Calculated properties

Sr₈Rh₃RuO₁₆ (I4̄)
functional: r²SCAN
bare plasma frequency ω_pl: 1.52 eV
RMS Fermi velocity: 2.14 ×10⁵ m/s
product of resistivity and mean free path: 53.6 ×10⁻¹⁶ Ω m²
minimum plasma frequency: 0.08 eV
highest plasma frequency ω_p in any direction: 1.86 eV
product of resistivity and electron mean free path along the most favourable axis: 35.8 ×10⁻¹⁶ Ω m²

FrMnAs (P4/nmm)
functional: HSE06
computed band gap E_g: 1.23 eV

C₃H₄CdIN₃S (P2₁/c)
functional: r2SCAN+rVV10 shifted to the HSE06 gap
index of refraction along b at a wavelength of 589 nm: 1.84
refractive index at 589 nm in a direction 47° from the a axis: 1.85
principal refractive index at 589 nm (axis inclined 19° to c): 1.99

TlZnAsO₄ (P2₁)
functional: r²SCAN
bulk elastic modulus: 42 GPa

Na2U2O7 (C2/m)
functional: r2SCAN shifted to the HSE06 gap+SOC
index of refraction along b at a wavelength of 589 nm: 1.99
refractive index at 589 nm in a direction 40° from the a axis: 2.01
principal refractive index at 589 nm (axis inclined 18° to c): 2.03

LaRu₂Ge₂ (I4/mmm)
functional: r²SCAN
imaginary part of the dielectric constant due to interband transitions at 3 eV: 12
imaginary part of the dielectric constant due to interband transitions at 5 eV: 9.7

CaLa₂YBi₄ (P2/m)
functional: r2SCAN+rVV10
lanthanum 5d occupation number per atom: 2.0
lanthanum 4f occupation number per atom: 0.2
occupied La 4f band centre relative to E_F: -0.72 eV
yttrium 4d occupation number per atom: 1.9
bismuth 6s occupation number per atom: 1.7
occupied Bi 6s band centre relative to E_F: -9.88 eV

BaSr₂GaO₄F (I4/mcm)
functional: r²SCAN
electric field gradient V_zz at Ba: 6.14 ×10²¹ V/m²
asymmetry parameter η of the Ba EFG tensor: 0.00
Ba quadrupolar coupling constant C_Q (absolute value): 35.0 MHz
highest NQR transition frequency for Ba: 17.5 MHz
electric field gradient V_zz at Sr: 3.00 ×10²¹ V/m²
asymmetry parameter η of the Sr EFG tensor: 0.63

InZrSe₂ (P3̄m1)
functional: r2SCAN+rVV10
NN Zr–Se separation: 2.71 Å
NN In–Se separation: 3.31 Å

KTl₂MnCl₆ (P1̄)
functional: r2SCAN+U+rVV10
⟨V_Bader⟩(K): 20.4 Å3
⟨V_Bader⟩(Tl): 33.2 Å3
⟨V_Bader⟩(Mn): 9.5 Å3
⟨V_Bader⟩(Cl): 30.6 Å3

C₂₄H₁₈Cu₂I₂N₄O₃ (C2)
functional: r2SCAN+rVV10 shifted to the HSE06 gap
computed absorption threshold measured from the band-gap energy: 0.07 eV
direct absorption onset at α = 10 μm⁻¹: 3.05 eV
589 nm absorption coefficient due to k-conserving transitions: 0.00 per μm
η_max of an ideal 0.5 μm thick solar cell (direct transitions only): 11.2 %

NaIrF₆ (C2/m)
functional: r2SCAN shifted to the HSE06 gap
principal refractive index at 589 nm (axis inclined 54° to c): 1.42
refractive index at 589 nm in a direction 19° from the a axis: 1.58
index of refraction along b at a wavelength of 589 nm: 1.62